DFT results

ordered Ba$_{0.125}$Sr$_{0.5}$Ca$_{0.375}$ (P4/mmm, #123) by r2SCAN → mean atoms-in-molecules (AIM) basin volume for Ba 49.7 Å3, mean atoms-in-molecules (AIM) basin volume for Sr 37.6 Å3, mean atoms-in-molecules (AIM) basin volume for Ca 71.4 Å3
Ba3BeZr6Cl18 (R-3c) by r2SCAN+rVV10 → formation energy -2.29 eV/atom